Calculated properties

SrCa2O3 (P-3m1), at 3 GPa
functional: r2SCAN
lattice parameter a: 3.443 Å
lattice parameter c: 8.463 Å
theoretical density: 4.123 g/cc
nearest-neighbor distance averaged over all atoms: 2.421 Å
minimum distance from Ca to its nearest neighbors: 2.404 Å
d_max from Ca to its first coordination shell: 2.404 Å

SnGeO4 (Cmmm, no. 65)
functional: r2SCAN
lattice parameter a: 6.428 Å
lattice constant b: 6.544 Å
lattice parameter c: 3.043 Å
theoretical density: 6.623 g/cc
nearest-neighbor distance averaged over all atoms: 1.921 Å

V2Mo3 (R-3m, no. 166)
functional: r2SCAN
lattice parameter a: 4.338 Å
lattice parameter c: 13.45 Å
theoretical density: 8.861 g/cc
nearest-neighbor distance averaged over all atoms: 2.652 Å

L12 SnPt3 (Pm-3m)
functional: r2SCAN
lattice parameter a: 4.030 Å
theoretical density: 17.86 g/cc
nearest-neighbor distance averaged over all atoms: 2.849 Å
average distance from Sn to its 12 nearest neighbors: 2.849 Å
measured: a = 3.99 Å (cP4)

In2GaP3 (I-4m2), -1.5% biaxial strain in the (001) plane
functional: r2SCAN
lattice parameter a: 3.998 Å
lattice parameter c: 17.60 Å
theoretical density: 4.630 g/cc
nearest-neighbor distance averaged over all atoms: 2.456 Å
minimum distance from Ga to its nearest neighbors: 2.389 Å
d_max from Ga to its first coordination shell: 2.389 Å

Sn4SiGe5 (Imm2), -2% biaxial strain in the (010) plane
functional: r2SCAN
lattice parameter a: 4.151 Å
lattice constant b: 4.307 Å
lattice parameter c: 29.60 Å
theoretical density: 5.434 g/cc
nearest-neighbor distance averaged over all atoms: 2.538 Å
minimum distance from Si to its nearest neighbors: 2.445 Å

InGaTe2 (P3m1), +1.2% biaxial strain in the (0001) plane
functional: r2SCAN+D3(BJ)
lattice parameter a: 4.239 Å
lattice parameter c: 17.27 Å
theoretical density: 5.434 g/cc
nearest-neighbor distance averaged over all atoms: 2.691 Å
minimum distance from Te to its nearest neighbors: 2.720 Å
d_max from Te to its first coordination shell: 2.825 Å

B2 ruthenium monosilicide, -3.6% uniaxial strain along [111]
functional: r2SCAN
lattice parameter a: 2.906 Å
theoretical density: 8.753 g/cc
nearest-neighbor distance averaged over all atoms: 2.432 Å
minimum distance from Si to its nearest neighbors: 2.432 Å
d_max from Si to its first coordination shell: 2.544 Å
mean lateral strain ε_lat: 1.403 %
measured: unstrained RuSi (α, CsCl type, Pm-3m): a = 2.9 Å; unstrained RuSi (β, B2, Pm-3m): density = 8.5 g/cm³